Crystal & Symmetry & System & Functional & Ionisation energy [eV] \\
\hline
Y2GeCl2 & P-3m1 & sheet, 2 layers & HSE06+D3 & 4.5 \\